Computed values

[r²SCAN+SOC] RbAlSbH (R3m, #160), (11-20) surface, t_film = 4.4 Å: ionization potential (IP) = 3.7 eV
[DFT-r2SCAN] Hf₂S (hafnium sulfide) (P6₃/mmc, #194), (10-11) surface, t_film = 5.6 Å: specific surface energy = 2.0 J/m2